Computed values

| Formula | Symmetry | Functional | Result |
|---|---|---|---|
| Mn3 O8 Tl2 | C2/m | DFT-HSE06 | calculated minimum vertical gap between the valence and conduction bands 0.82 eV |
| C22H34Al2N2 | P-1 | DFT-HSE06 | calculated minimum vertical gap between the valence and conduction bands 3.64 eV; calculated band gap including spin-orbit coupling 3.60 eV |
| O6 Se1 Sr1 V1 | P-31c | DFT-HSE06 | calculated minimum vertical gap between the valence and conduction bands 2.99 eV |
| CsSrCrO4 | P21/m | DFT-HSE06 | calculated minimum vertical gap between the valence and conduction bands 2.29 eV |
| B1 Cs1 O11 P2 Zn4 | P21/m | DFT-HSE06 | calculated minimum vertical gap between the valence and conduction bands 5.58 eV; calculated band gap including spin-orbit coupling 5.48 eV |
| Na2 Pu1 Se4 U1 | P2/m | DFT-HSE06 | calculated minimum vertical gap between the valence and conduction bands 0.54 eV |
| F1 H1 Sr1 | Pnma | DFT-HSE06 | calculated minimum vertical gap between the valence and conduction bands 5.09 eV; calculated band gap including spin-orbit coupling 4.90 eV |
| Cr1 O4 V1 | Imma | DFT-HSE06 | calculated minimum vertical gap between the valence and conduction bands 2.45 eV |
| Al4 Ga1 P5 | Imm2 | GW (G₀W₀@r2SCAN) | calculated minimum vertical gap between the valence and conduction bands 2.62 eV; Z(VBM) 0.78; quasi-particle pole strength at the conduction band bottom 0.80; calculated band gap including spin-orbit coupling 2.56 eV; calculated direct band gap with SOC 2.62 eV |
| K1 O4 Os1 Rb2 | I4/mmm | DFT-HSE06 | calculated minimum vertical gap between the valence and conduction bands 1.77 eV |
| Lu2 Mg1 O6 W1 | P1 | DFT-HSE06 | calculated minimum vertical gap between the valence and conduction bands 1.84 eV |
| CuInCr4S8 | R3m | DFT-HSE06 | calculated minimum vertical gap between the valence and conduction bands 0.51 eV |